Computed values

We ran rev-vdW-DF2 on TiF* dissociation to Ti* + F* at the N/Ti-terminated TiN(100) surface and found that its Ti-F distance in the transition state (breaking bond) is 4.01 Å, its magnitude of the transition state's imaginary frequency (rigid slab) is 79 cm-1, its net Bader charge on the adsorbate in the transition state is -0.09 e and its zero-point correction to the forward barrier is -0.02 eV. When the surface reaction TiF4* + AlCl2* → AlCl2F* + TiF3* on the Al-terminated γ-TiAl(110) surface is calculated with rev-vdW-DF2, the Ti-F distance in the transition state (breaking bond) is 2.64 Å, the F-Al distance in the transition state (forming bond) is 2.02 Å, the magnitude of the transition state's imaginary frequency (rigid slab) is 86 cm-1, the net Bader charge on the adsorbate in the transition state is -2.68 e and the zero-point correction to the forward barrier is -0.02 eV.